## RhGe (Pnma), r2SCAN structure, axes b < a < c
r²SCAN + Boltzmann transport with a constant mean free path results
remark: this method missed its lab check; a component's sign depends on the scattering that is assumed; so anisotropic that a polycrystal's value can lie far from the mean
initial slope dρ_H/dB of the ordinary Hall resistivity for B ∥ a at 295 K (negative if electron-like): 4.19 ×10⁻¹⁰ m³/C
ordinary low-field Hall coefficient R_H for B ∥ b at 295 K (negative for electrons): -1.74 ×10⁻¹⁰ m³/C
ordinary Hall coefficient R_0 in the low-field limit (T = 295 K, H ∥ c, negative for electrons): 4.68 ×10⁻¹⁰ m³/C
orientationally averaged weak-field ordinary Hall coefficient at 295 K: 2.38 ×10⁻¹⁰ m³/C

## Li₂AuTl (F4̄3m), geometry optimized at the r²SCAN level
LAK + Boltzmann transport with a constant relaxation time results
remark: the same calculation in r2SCAN missed its lab check on Hall coefficients for a constant mean free path; the lattice has imaginary phonons at 295 K in one or more functionals
ordinary Hall coefficient for ω_cτ ≪ 1 at 295 K (R_H < 0 for electrons): 1.26 ×10⁻¹⁰ m³/C

## YMo6Se8 (R-3), r2SCAN structure
HSE06 + Boltzmann transport with a constant relaxation time results
remark: the same calculation in r2SCAN missed its lab check on Hall coefficients for a constant mean free path; the mean Hall coefficient's sign depends on the scattering that is assumed; so anisotropic that a polycrystal's value can lie far from the mean
initial slope dρ_H/dB of the ordinary Hall resistivity for B ∥ a at 295 K (negative if electron-like): 14.0 ×10⁻¹⁰ m³/C
ordinary Hall coefficient R_0 in the low-field limit (T = 295 K, H ∥ c, negative for electrons): -36.4 ×10⁻¹⁰ m³/C
orientationally averaged weak-field ordinary Hall coefficient at 295 K: -2.81 ×10⁻¹⁰ m³/C

## Ir₂Al₉ (P2₁/c), crystal structure from r²SCAN, cell edges a, b, c in order of increasing length
r²SCAN + Boltzmann transport with a constant relaxation time results
remark: this method missed its lab check on Hall coefficients for a constant mean free path; a component's sign depends on the scattering that is assumed
orientationally averaged weak-field ordinary Hall coefficient at 295 K: 0.787 ×10⁻¹⁰ m³/C

## BaAl₂Si₂ (Pnma), at the r2SCAN equilibrium geometry, lattice constants ordered b < a < c
HSE06 + Boltzmann transport with a constant mean free path results
remark: the same calculation in r2SCAN missed its lab check; its Fermi surface is small, so slight doping could change this greatly; the mean Hall coefficient's sign depends on the scattering that is assumed; so anisotropic that a polycrystal's value can lie far from the mean
initial slope dρ_H/dB of the ordinary Hall resistivity for B ∥ a at 295 K (negative if electron-like): 242 ×10⁻¹⁰ m³/C
ordinary low-field Hall coefficient R_H for B ∥ b at 295 K (negative for electrons): 28.0 ×10⁻¹⁰ m³/C
ordinary Hall coefficient R_0 in the low-field limit (T = 295 K, H ∥ c, negative for electrons): -116 ×10⁻¹⁰ m³/C
orientationally averaged weak-field ordinary Hall coefficient at 295 K: 51.3 ×10⁻¹⁰ m³/C

## SrCu₂As₂ (I4/mmm), geometry optimized at the r²SCAN level
LAK + Boltzmann transport with a constant mean free path results
remark: the same calculation in r2SCAN missed its lab check
initial slope dρ_H/dB of the ordinary Hall resistivity for B ∥ a at 295 K (negative if electron-like): 6.25 ×10⁻¹⁰ m³/C
ordinary Hall coefficient R_0 in the low-field limit (T = 295 K, H ∥ c, negative for electrons): -0.102 ×10⁻¹⁰ m³/C
orientationally averaged weak-field ordinary Hall coefficient at 295 K: 4.13 ×10⁻¹⁰ m³/C

## Mo₂OsB₂ (Pnnm), r2SCAN-optimized geometry with lattice parameters c < a < b
r²SCAN + Boltzmann transport with a constant relaxation time results
remark: this method missed its lab check on Hall coefficients for a constant mean free path
initial slope dρ_H/dB of the ordinary Hall resistivity for B ∥ a at 295 K (negative if electron-like): -1.99 ×10⁻¹⁰ m³/C
ordinary low-field Hall coefficient R_H for B ∥ b at 295 K (negative for electrons): -0.693 ×10⁻¹⁰ m³/C
ordinary Hall coefficient R_0 in the low-field limit (T = 295 K, H ∥ c, negative for electrons): 1.51 ×10⁻¹⁰ m³/C
orientationally averaged weak-field ordinary Hall coefficient at 295 K: -0.391 ×10⁻¹⁰ m³/C

## rhombohedral Ni₃S₂, geometry optimized at the r²SCAN level
PBEsol + Boltzmann transport with a constant mean free path results
remark: the same calculation in r2SCAN missed its lab check
initial slope dρ_H/dB of the ordinary Hall resistivity for B ∥ a at 295 K (negative if electron-like): -0.593 ×10⁻¹⁰ m³/C
ordinary Hall coefficient R_0 in the low-field limit (T = 295 K, H ∥ c, negative for electrons): -1.89 ×10⁻¹⁰ m³/C
orientationally averaged weak-field ordinary Hall coefficient at 295 K: -1.03 ×10⁻¹⁰ m³/C

## HfOsGe (P-62m), r2SCAN structure
PBEsol + Boltzmann transport with a constant mean free path results
remark: the same calculation in r2SCAN missed its lab check; a component's sign depends on the scattering that is assumed; so anisotropic that a polycrystal's value can lie far from the mean
initial slope dρ_H/dB of the ordinary Hall resistivity for B ∥ a at 295 K (negative if electron-like): -1.62 ×10⁻¹⁰ m³/C
ordinary Hall coefficient R_0 in the low-field limit (T = 295 K, H ∥ c, negative for electrons): -21.0 ×10⁻¹⁰ m³/C
orientationally averaged weak-field ordinary Hall coefficient at 295 K: -8.08 ×10⁻¹⁰ m³/C

## YNiGa (Pnma), at the r2SCAN equilibrium geometry, lattice constants ordered b < a < c
PBEsol + Boltzmann transport with a constant mean free path results
remark: the same calculation in r2SCAN missed its lab check; a component's sign depends on the scattering that is assumed
initial slope dρ_H/dB of the ordinary Hall resistivity for B ∥ a at 295 K (negative if electron-like): -1.81 ×10⁻¹⁰ m³/C
ordinary low-field Hall coefficient R_H for B ∥ b at 295 K (negative for electrons): -5.23 ×10⁻¹⁰ m³/C
ordinary Hall coefficient R_0 in the low-field limit (T = 295 K, H ∥ c, negative for electrons): -0.633 ×10⁻¹⁰ m³/C
orientationally averaged weak-field ordinary Hall coefficient at 295 K: -2.56 ×10⁻¹⁰ m³/C

## SrNbO3 (Pnma), r2SCAN structure, axes a < c < b
r²SCAN + spin-orbit coupling + Boltzmann transport with a constant mean free path results
remark: the same calculation in r2SCAN missed its lab check
initial slope dρ_H/dB of the ordinary Hall resistivity for B ∥ a at 295 K (negative if electron-like): -3.08 ×10⁻¹⁰ m³/C
ordinary low-field Hall coefficient R_H for B ∥ b at 295 K (negative for electrons): -3.24 ×10⁻¹⁰ m³/C
ordinary Hall coefficient R_0 in the low-field limit (T = 295 K, H ∥ c, negative for electrons): -3.07 ×10⁻¹⁰ m³/C
orientationally averaged weak-field ordinary Hall coefficient at 295 K: -3.13 ×10⁻¹⁰ m³/C

## L12 ScIn₃, geometry optimized at the r²SCAN level
HSE06 + Boltzmann transport with a constant mean free path results
remark: the same calculation in r2SCAN missed its lab check
ordinary Hall coefficient for ω_cτ ≪ 1 at 295 K (R_H < 0 for electrons): -1.77 ×10⁻¹⁰ m³/C

## Zr₃Cu₄Ge₂ (P6̄2m), geometry optimized at the r²SCAN level
LAK + Boltzmann transport with a constant mean free path results
remark: the same calculation in r2SCAN missed its lab check
initial slope dρ_H/dB of the ordinary Hall resistivity for B ∥ a at 295 K (negative if electron-like): -9.95 ×10⁻¹⁰ m³/C
ordinary Hall coefficient R_0 in the low-field limit (T = 295 K, H ∥ c, negative for electrons): -5.59 ×10⁻¹⁰ m³/C
orientationally averaged weak-field ordinary Hall coefficient at 295 K: -8.49 ×10⁻¹⁰ m³/C

## V3B4 (Immm), axes a < b < c
r²SCAN + Boltzmann transport with electron-phonon scattering results
remark: this method missed its lab check on Hall coefficients for a constant mean free path
initial slope dρ_H/dB of the ordinary Hall resistivity for B ∥ a at 295 K (negative if electron-like): -3.39 ×10⁻¹⁰ m³/C
ordinary low-field Hall coefficient R_H for B ∥ b at 295 K (negative for electrons): -0.853 ×10⁻¹⁰ m³/C
ordinary Hall coefficient R_0 in the low-field limit (T = 295 K, H ∥ c, negative for electrons): -1.46 ×10⁻¹⁰ m³/C
orientationally averaged weak-field ordinary Hall coefficient at 295 K: -1.90 ×10⁻¹⁰ m³/C
phonon-limited Hall mobility at 295 K from direction-averaged transport coefficients: 19 cm²/Vs

## Ba5Ga5Pb (P-6m2), r2SCAN structure
r²SCAN + spin-orbit coupling + Boltzmann transport with a constant mean free path results
remark: the same calculation in r2SCAN missed its lab check; may not be converged
initial slope dρ_H/dB of the ordinary Hall resistivity for B ∥ a at 295 K (negative if electron-like): 14.1 ×10⁻¹⁰ m³/C
ordinary Hall coefficient R_0 in the low-field limit (T = 295 K, H ∥ c, negative for electrons): -4.01 ×10⁻¹⁰ m³/C
orientationally averaged weak-field ordinary Hall coefficient at 295 K: 8.04 ×10⁻¹⁰ m³/C

## Bi₃Se₄ (R3̄m), geometry optimized at the r²SCAN level
LAK + Boltzmann transport with a constant mean free path results
remark: the same calculation in r2SCAN missed its lab check; without dispersion, so weakly bound layers or chains may lie too far apart; so anisotropic that a polycrystal's value can lie far from the mean
initial slope dρ_H/dB of the ordinary Hall resistivity for B ∥ a at 295 K (negative if electron-like): -13.2 ×10⁻¹⁰ m³/C
ordinary Hall coefficient R_0 in the low-field limit (T = 295 K, H ∥ c, negative for electrons): 1.92 ×10⁻¹⁰ m³/C
orientationally averaged weak-field ordinary Hall coefficient at 295 K: -8.13 ×10⁻¹⁰ m³/C